{"compound": "LaB4C2", "space_group": "P4/mmm", "system": "neutral boron antisite on the carbon site, 28-atom simulation cell", "method": "PW91", "density of states within about 0.4 eV of the Fermi energy [states/eV per atom]": 0.260}
{"compound": "Pt3TeSSe4", "space_group": "Cm", "system": "neutral platinum vacancy defect (next to 1 S, 3 Se and 2 Te), 27-atom simulation cell", "method": "r2SCAN+D3(BJ)", "remark": "doubtful: the cell, or its vacuum, may be too small for this result", "density of states within about 0.4 eV of the Fermi energy [states/eV per atom]": 0.171}
{"compound": "WNbSe4", "system": "bismuth atom occupying a niobium lattice site in a sheet, x_Bi = 25%", "method": "DFT-PBEsol", "density of states within about 0.4 eV of the Fermi energy [states/eV per atom]": 0.353}
{"compound": "Ru2CeSi2", "space_group": "I4/mmm", "system": "nickel atom occupying a silicon lattice site, x_Ni = 25%", "method": "DFT-PBE", "density of states within about 0.4 eV of the Fermi energy [states/eV per atom]": 1.042, "net μ_spin per cell [μ_B]": 0.000, "largest local magnetic moment (spin contribution) [μ_B]": 0.000}
{"compound": "Ti4Hf2C3N3", "space_group": "Cm", "method": "DFT (LDA)", "density of states within about 0.4 eV of the Fermi energy [states/eV per atom]": 0.310}
{"compound": "TaHf3Se7Te", "space_group": "P3m1", "system": "antimony atom occupying a tantalum lattice site, 1 out of 4", "method": "DFT-r2SCAN", "density of states within about 0.4 eV of the Fermi energy [states/eV per atom]": 0.180}
{"compound": "Pt3Co2Ir", "space_group": "P-3m1", "system": "palladium atom occupying a platinum lattice site (next to 3 Co, 3 Ir and 6 Pt), x_Pd = 8.33%", "method": "DFT-PBE", "density of states within about 0.4 eV of the Fermi energy [states/eV per atom]": 1.206, "degree of spin polarisation around E_F [%]": -34.49, "net μ_spin per cell [μ_B]": 17.19, "largest local magnetic moment (spin contribution) [μ_B]": 1.876}
{"compound": "Co4SiGe", "space_group": "Pmc21", "method": "DFT-PBEsol", "density of states within about 0.4 eV of the Fermi energy [states/eV per atom]": 1.023, "degree of spin polarisation around E_F [%]": -9.34, "largest local magnetic moment (spin contribution) [μ_B]": 0.392}
{"compound": "Si2GeC", "space_group": "P-4m2", "method": "DFT-PBEsol", "density of states within about 0.4 eV of the Fermi energy [states/eV per atom]": 0.204}
{"compound": "Bi2P2S3", "space_group": "C2/m", "method": "AM05", "remark": "doubtful: the cells may differ in a second way, such as a distortion that only some of them made, so their differences needn't come from the stated change", "density of states within about 0.4 eV of the Fermi energy [states/eV per atom]": 0.312}
{"compound": "BiCuOTe", "space_group": "P4/nmm", "method": "DFT-r2SCAN", "remark": "doubtful", "density of states within about 0.4 eV of the Fermi energy [states/eV per atom]": 0.088}
{"compound": "RhRu3", "space_group": "P-6m2", "system": "gold atom occupying a ruthenium lattice site (next to 12 Ru), -0.5% equibiaxial strain parallel to (0001), Au doping level 8.33%", "method": "DFT-PBE", "density of states within about 0.4 eV of the Fermi energy [states/eV per atom]": 1.147}
{"compound": "NbTaN", "space_group": "P3m1", "system": "neutral tantalum vacancy defect, 27-atom simulation cell", "method": "DFT-PBE", "density of states within about 0.4 eV of the Fermi energy [states/eV per atom]": 0.454}
{"compound": "ZnTiIr2", "space_group": "Fm-3m", "system": "W substituting for Ti, 12.5% W", "method": "DFT-PBE", "remark": "doubtful", "density of states within about 0.4 eV of the Fermi energy [states/eV per atom]": 0.374}
{"compound": "VWS4", "space_group": "P-6m2", "system": "neutral interstitial hydrogen, 24-atom simulation cell", "method": "PBE+D3(BJ)", "density of states within about 0.4 eV of the Fermi energy [states/eV per atom]": 0.286, "degree of spin polarisation around E_F [%]": -2.68, "net μ_spin per cell [μ_B]": 0.488, "largest local magnetic moment (spin contribution) [μ_B]": 0.118}
{"compound": "CoRh", "space_group": "R-3m", "system": "silver atom occupying a rhodium lattice site, 1 out of 16", "method": "DFT-PBE", "density of states within about 0.4 eV of the Fermi energy [states/eV per atom]": 1.363, "degree of spin polarisation around E_F [%]": -35.27, "net μ_spin per cell [μ_B]": 37.92, "largest local magnetic moment (spin contribution) [μ_B]": 1.964}
{"compound": "TaWSe4", "space_group": "C2/m", "method": "rVV10", "remark": "doubtful", "density of states within about 0.4 eV of the Fermi energy [states/eV per atom]": 0.453}
{"compound": "NbTa3Se8", "space_group": "C2/m", "method": "DFT-PBEsol", "density of states within about 0.4 eV of the Fermi energy [states/eV per atom]": 0.606}
{"compound": "fluorite-type CuAl2", "method": "DFT-r2SCAN", "density of states within about 0.4 eV of the Fermi energy [states/eV per atom]": 0.269}
{"compound": "delta-SnAu", "method": "rSCAN", "density of states within about 0.4 eV of the Fermi energy [states/eV per atom]": 0.328}
{"compound": "NiLiP2O7", "space_group": "C2", "system": "neutral phosphorus vacancy defect, 33-atom simulation cell", "method": "WC", "density of states within about 0.4 eV of the Fermi energy [states/eV per atom]": 0.290, "degree of spin polarisation around E_F [%]": -32.07, "net μ_spin per cell [μ_B]": 3.898, "largest local magnetic moment (spin contribution) [μ_B]": 1.574}
{"compound": "rock salt zirconium nitride", "space_group": "Fm-3m", "system": "boron atom occupying a nitrogen lattice site, x_B = 12.5%", "method": "DFT-PBE", "remark": "doubtful", "density of states within about 0.4 eV of the Fermi energy [states/eV per atom]": 0.300}
{"compound": "Ni4PdMnCo6Fe4", "space_group": "Fmmm", "method": "DFT-PBEsol", "density of states within about 0.4 eV of the Fermi energy [states/eV per atom]": 1.030, "degree of spin polarisation around E_F [%]": -26.45, "largest local magnetic moment (spin contribution) [μ_B]": 2.893, "mixing energy relative to Fe2Co3MnNi2 and Fe2Co3PdNi2 in the Pmmm structure [meV/atom]": 7.438}
{"compound": "SnSi2CGe2", "space_group": "P1", "method": "DFT (LDA)", "density of states within about 0.4 eV of the Fermi energy [states/eV per atom]": 0.151}
{"compound": "HgSr", "space_group": "Pm-3m", "method": "DFT-PBE", "density of states within about 0.4 eV of the Fermi energy [states/eV per atom]": 0.692, "intraband plasma frequency ω_p (isotropic average) [eV]": 4.975, "ρ × λ (directional average) [10⁻¹⁶ Ω m²]": 14.92}
{"compound": "ordered Hf0.25Ti0.75Si", "space_group": "Pmmm", "method": "DFT-PBE", "density of states within about 0.4 eV of the Fermi energy [states/eV per atom]": 0.566}
{"compound": "NiCo3Si8", "space_group": "Cmmm", "method": "DFT-PBE", "density of states within about 0.4 eV of the Fermi energy [states/eV per atom]": 0.268}
{"compound": "Pd2Si", "space_group": "P-62m", "method": "DFT-r2SCAN", "density of states within about 0.4 eV of the Fermi energy [states/eV per atom]": 0.196}
{"compound": "BaSr", "space_group": "Pm-3m", "method": "DFT-PBE", "density of states within about 0.4 eV of the Fermi energy [states/eV per atom]": 1.516, "G_H [GPa]": 5.47, "Young's modulus E in the Hill approximation [GPa]": 13.86, "ΔE_mix vs. Im-3m Sr and Im-3m Ba [meV/atom]": 1.334, "ν (Hill average)": 0.266, "aggregate compressional wave velocity V_P [km s⁻¹]": 2.327}
{"compound": "SnTaSe4", "space_group": "P-3m1", "system": "arsenic atom occupying a selenium lattice site (next to 3 Ta), x_As = 6.25%", "method": "optB88-vdW", "density of states within about 0.4 eV of the Fermi energy [states/eV per atom]": 0.325}
{"compound": "thallium", "space_group": "Im-3m", "method": "DFT-PBE", "remark": "doubtful", "density of states within about 0.4 eV of the Fermi energy [states/eV per atom]": 0.576}
{"compound": "TaWS2Se2", "space_group": "P-6m2", "method": "PBE+D3(BJ)", "remark": "doubtful", "density of states within about 0.4 eV of the Fermi energy [states/eV per atom]": 0.386}